Simulation summary

β-Si$_{3}$N$_{4}$(0001), bare and reconstructed, recoil ejection of Si from the surface, recoil of an Si lying 0.66 Å below the topmost atom (3 Si-N bonds to the surface) at 50° to the outward normal, random open azimuth, 1.50 nm² supercell at 0 K by r2SCAN molecular dynamics (remark: not checked against measurements; it probably has to squeeze past another atom; a weaker kick sends it skimming sideways, and might free it in the end; from the kinematics of one elastic head-on hit from behind, so not a sputtering threshold) => minimum incident He ion energy to reach the recoil threshold 50.4 eV, minimum incident Ne ion energy to reach the recoil threshold 22.6 eV, minimum incident Ar ion energy to reach the recoil threshold 22.7 eV, minimum incident Kr ion energy to reach the recoil threshold 29.3 eV, minimum incident Xe ion energy to reach the recoil threshold 37.9 eV, threshold electron energy for knock-on ejection 230 keV
clean Cu(111) + 27.3 H/nm², recoil ejection of H from the surface, H recoil perpendicular to and away from the surface, outermost site, 3 H–Cu surface bonds, cell area 0.66 nm², 0 K by r2SCAN molecular dynamics (remark: this method missed its lab check on differences between elements' cohesive energies; may be off, as the trajectory didn't conserve energy well; from the kinematics of one elastic head-on hit from behind, so not a sputtering threshold) => minimum incident He ion energy to reach the recoil threshold 4.14 eV, minimum incident Ne ion energy to reach the recoil threshold 14.7 eV, minimum incident Ar ion energy to reach the recoil threshold 27.7 eV, minimum incident Kr ion energy to reach the recoil threshold 56.6 eV, minimum incident Xe ion energy to reach the recoil threshold 88.0 eV, threshold electron energy for knock-on ejection 1.22 keV
clean Mo(100) + 2.5 F/nm², recoil ejection of Mo from the surface, outward normal recoil of Mo (9 Mo-Mo, 1 Mo-F surface bonds, depth 1.70 Å below the top atom), cell area 0.79 nm², 0 K by r2SCAN molecular dynamics (remark: this method missed its lab check on differences between elements' cohesive energies; it probably has to squeeze past another atom; from the kinematics of one elastic head-on hit from behind, so not a sputtering threshold) => minimum incident He ion energy to reach the recoil threshold 46.2 eV, minimum incident Ne ion energy to reach the recoil threshold 12.4 eV, minimum incident Ar ion energy to reach the recoil threshold 8.55 eV, minimum incident Kr ion energy to reach the recoil threshold 7.13 eV, minimum incident Xe ion energy to reach the recoil threshold 7.28 eV, threshold electron energy for knock-on ejection 250 keV
m-HfO$_{2}$(001), bare and reconstructed, then with O replaced by 2 F at 5.7 per nm², recoil ejection of F from the surface, outermost F coordinated to 1 Hf of the surface, kicked straight out along the normal, lateral cell area 1.06 nm², 0 K by r2SCAN molecular dynamics (remark: not checked against measurements; the fragment may still share charge with the slab where its flight was stopped; from the kinematics of one elastic head-on hit from behind, so not a sputtering threshold) => minimum incident He ion energy to reach the recoil threshold 13.6 eV, minimum incident Ne ion energy to reach the recoil threshold 7.83 eV, minimum incident Ar ion energy to reach the recoil threshold 8.95 eV, minimum incident Kr ion energy to reach the recoil threshold 13.0 eV, minimum incident Xe ion energy to reach the recoil threshold 17.7 eV, threshold electron energy for knock-on ejection 63.7 keV